First-principles data

amorphous Ga2O3 (a-Ga2O3), Ga atom (bonded to 5 O; to 4 O without the defect; 2.70 Å from the defect) at interstitial H (charge -1; as a hydroxyl; nearest metals Ga at 2.5 Å, Ga at 2.5 Å, Ga at 2.7 Å, Ga at 2.9 Å and Ga at 3.1 Å) by r2SCAN meta-GGA (remark: such values missed their lab check; a learned potential made the glass; metals trap two of the electrons) -> ⁷¹Ga quadrupolar coupling constant C_Q -19.0 MHz, asymmetry η_Q of the quadrupole coupling tensor 0.30
amorphous phase of In-Ga-Zn-O with 2:3:1 cation stoichiometry, Ga atom (bonded to 4 O; to 5 O without the defect; 3.86 Å from the defect) at interstitial H (charge -1; as a hydroxyl; nearest metals Zn at 2.4 Å, In at 2.5 Å, In at 2.5 Å, Ga at 2.7 Å and Ga at 2.7 Å) by HSE06 on r²SCAN geometries (remark: such values missed their lab check; a learned potential made the glass; metals trap two of the electrons, and in HSE06 such forms are almost never as stable as charge +1) -> ⁷¹Ga quadrupolar coupling constant C_Q -10.0 MHz
amorphous Ga-Zn oxide (Ga:Zn = 2:1), Ga atom (neighbours O at 1.83, 1.84 and 1.87 Å; H at 1.59 Å; nearest metal Ga at 2.90 Å; 1.59 Å from the defect) at an O vacancy holding one H (charge +1; as H on metal; the missing O was bonded to 2 Ga and 1 Zn; nearest metals Ga at 1.7 Å, Zn at 2.0 Å, Ga at 2.5 Å, Zn at 2.9 Å and Ga at 3.1 Å) by HSE06 on r²SCAN geometries (remark: such values missed their lab check; a learned potential made the glass; includes a lasting rearrangement of the glass) -> ⁷¹Ga quadrupolar coupling constant C_Q 13.2 MHz, asymmetry η_Q of the quadrupole coupling tensor 0.18
amorphous phase of In-Ga-Zn-O with 1:4:1 cation stoichiometry, Ga atom (with a share of the trapped electrons; neighbours O at 1.90, 1.91 and 1.93 Å; nearest metal In at 2.68 Å; 3.85 Å from the defect) at interstitial H (charge -1; as a hydroxyl; nearest metals Ga at 2.5 Å, In at 2.7 Å, In at 2.8 Å, In at 3.2 Å and Ga at 3.2 Å) by HSE06 on r²SCAN geometries (remark: such values missed their lab check; a learned potential made the glass; metals trap two of the electrons, and in HSE06 such forms are almost never as stable as charge +1) -> ⁷¹Ga quadrupolar coupling constant C_Q -21.1 MHz, asymmetry η_Q of the quadrupole coupling tensor 0.27
amorphous gallium zinc oxide with an atomic Ga:Zn ratio of 5:1, Ga atom (bonded to 4 O; 3.57 Å from the defect) at interstitial H (charge -1; as H on metal; nearest metals Ga at 1.7 Å, Ga at 1.8 Å, Ga at 2.8 Å, Ga at 3.0 Å and Ga at 3.6 Å) by LAK on r²SCAN geometries (remark: such values missed their lab check; a learned potential made the glass; usually not the lowest form at this charge; includes a lasting rearrangement of the glass) -> ⁷¹Ga quadrupolar coupling constant C_Q -19.6 MHz
amorphous In-Ga oxide (In:Ga = 1:5), Ga atom (bonded to 4 O at 1.83 to 1.88 Å) (the higher in coupling of 2 such), defect-free, quenched sample 6 by r²SCAN with semicore states (remark: such values missed their lab check; a learned potential made the glass) -> ⁷¹Ga quadrupolar coupling constant C_Q 18.6 MHz
amorphous phase of In-Ga-Zn-O with 3:2:1 cation stoichiometry, Ga atom (bonded to 5 O; 3.77 Å from the defect) at interstitial H (charge -1; as a hydroxyl; nearest metals In at 2.6 Å, Ga at 2.6 Å, In at 2.6 Å, In at 2.6 Å and Ga at 2.9 Å) by r2SCAN meta-GGA (remark: such values missed their lab check; a learned potential made the glass; it may ionize in a larger cell; metals trap two of the electrons, and in HSE06 such forms are almost never as stable as charge +1) -> ⁷¹Ga quadrupolar coupling constant C_Q 8.4 MHz, asymmetry η_Q of the quadrupole coupling tensor 0.75
amorphous In-Ga oxide (In:Ga = 1:2), Ga atom (bonded to 4 O at 1.81 to 1.90 Å), defect-free, quenched sample 3 by LAK on r²SCAN geometries (remark: such values missed their lab check; a learned potential made the glass) -> ⁷¹Ga quadrupolar coupling constant C_Q 21.0 MHz